Calculated properties

When oxygen vacancy, low-density amorphous InGaZnO₄, 5.53 g/cc (sample #7, 168 atoms) is calculated with HSE (remark: a learned potential made the glass; not checked against measurements), the long-range Em from the lowest-energy site in the +2 charge state is 1.69 eV.
We ran RPBE//r²SCAN+rVV10 on rearranged F-containing amorphous SiO₂ after replacement of 2.1 O/nm² with 2 F each (1.45 nm² supercell) (remark: one patch of a glass that a learned potential made) and found that its vacuum-level shift ΔE_vac from the unmodified surface, with the slab-interior potential as reference is 0.05 eV.